DFT results

Within DFT-LDA, Ir1 N2 Pd1 Sr2 in Pmmm, no. 47 is found to have an E_f of -0.8 eV per atom.